[DFT-PBEsol] (101) surface of α-cristobalite SiO2 with 4.9 Q³ silanols/nm², band of the torsion of OH bonded to Si (one mode per cell) at the reacting site after the step O-HfCl3* + MeNH2 → O-HfCl2(NHMe)* + HCl (earlier: HfCl4 binds at O-H and loses Cl as HCl), 1.6 nm² cell (remark: such values missed their lab check in r2SCAN+rVV10; another conformer than in r2SCAN+rVV10; the product may have lower forms): harmonic wavenumber = 919 cm-1